NbNi (Pmma)
functional: DFT (PBEsol)
mean atomic volume: 13.8 Å³ per atom

BaZnCl₄ (Pbcn), neutral Cl-site vacancy (V_Cl) (site 1 of 2), periodic cell with 24 atoms
functional: DFT (PBEsol)
calculated max. energy gap near EF: 2.574 eV
calculated highest occupied to lowest unoccupied eigenvalue gap: 0.700 eV

YFeF6 (C2/m), sheet, 2 layers
functional: rVV10
max. atomic spin moment ms: 3.998 μB

TiVO₄ (C222₁), (110) surface plane, 4.6 Å thin film
functional: HSEsol
ionization energy: 7.31 eV

CaMnF₆ (C2/m), (010) surface plane, 8.6 Å thin film
functional: hybrid DFT (HSE06)
max. atomic spin moment ms: 2.624 μB

Sr₂MgAg₄Ga₃ (P4̄m2), neutral Mg on the Ag site (Mg_Ag) (site 1 of 3), periodic cell with 30 atoms
functional: r2SCAN+D3(BJ)-ATM
density of electronic states g(E) within roughly 0.4 eV on either side of the Fermi level: 0.486 states/eV per atom

Ta₄RhSn (I422)
functional: r2SCAN+rVV10
mean atomic volume: 18.0 Å³ per atom

RuCo₂Cu (I4̄m2), (100) surface plane, 7.0 Å thin film
functional: hybrid DFT (HSE06)
vacuum work function: 4.37 eV

InAl₅Sb₆ (Pm), neutral In-site vacancy (V_In), periodic cell with 48 atoms
functional: DFT (r2SCAN)
average displacement of first-nearest-neighbor atoms away from the defect site: -0.350 Å
max. displacement of host atoms: 0.467 Å

Cu2GeTe3 (Cm), Pb substituting for Ge, 1 in 5
functional: DFT (PBEsol)
energy of substitution: 0.18 eV

Ba₂Pd₄Zn₃Ga (P4̄m2), neutral interstitial Ga (Gaᵢ), pure-element reservoirs, 30-atom supercell
functional: hybrid DFT (HSE06)
remark: doubtful: it includes the strain energy of another functional's geometry
energy of formation: 1.05 eV

Mn₂Ni₅Ge (Pbam)
functional: r2SCAN+rVV10
density of electronic states g(E) within roughly 0.4 eV on either side of the Fermi level: 0.414 states/eV per atom
spin polarization near the Fermi level: -9.74 %
max. atomic spin moment ms: 3.720 μB

La₃CoGa₃Ge₂ (P6̄2m), (101̄0) surface plane, 18.6 Å thin film
functional: DFT (r2SCAN)
net spin moment: 0.09 Bohr magnetons per atom

Mg₂Ga (P6₃/mmc)
functional: DFT (r2SCAN)
density of electronic states g(E) within roughly 0.4 eV on either side of the Fermi level: 0.381 states/eV per atom

GaTaO₄ (C2/m), (001) surface plane, 6.4 Å thin film
functional: SOGGA
electron affinity: 2.99 eV

Nb₃Si₂ (P4/mbm), (100) surface plane, 6.7 Å thin film
functional: hybrid DFT (HSE06)
calculated band-gap energy: 0.00 eV

MgTi₂Mo (P4/mmm), (110) surface plane, 6.8 Å thin film
functional: PET-OMAD-S (machine-learned potential)
surface energy γ: 1.73 J/m2

LaY₃O₆ (R3)
functional: hybrid DFT (HSE06)
lattice parameter a: 5.875 Å
lattice parameter c: 15.18 Å

LaTl₅S₄ (C2/m), (100) surface plane, 16.6 Å thin film
functional: OFR2
ionization energy: 4.70 eV

SrPSe₃ (P2₁/c), (100) surface plane, 11.5 Å thin film
functional: hybrid DFT (HSE06)
calculated band-gap energy: 2.97 eV

Ta₄Nb₃VC₈ (P2/m)
functional: SCAN+rVV10
density of electronic states g(E) within roughly 0.4 eV on either side of the Fermi level: 0.359 states/eV per atom

Zr₂Ti₃NbN₆ (Pmm2), neutral Ti-site vacancy (V_Ti) (site 1 of 3), periodic cell with 48 atoms
functional: r2SCAN+rVV10
density of electronic states g(E) within roughly 0.4 eV on either side of the Fermi level: 0.381 states/eV per atom

Sr₆N₂OF₃ (C2/m), (010) surface plane, 5.6 Å thin film
functional: AM05
remark: doubtful: the average over energy may be far from the value at the Fermi level itself, and can even change the other way
density of electronic states g(E) within roughly 0.2 eV on either side of the Fermi level: 0.164 states/eV per atom

Sn6S2SeTe3 (C2/m), Po substituting for Te (site 2 of 2), 1 in 9
functional: hybrid DFT (HSE06)
calculated highest occupied to lowest unoccupied eigenvalue gap: 0.000 eV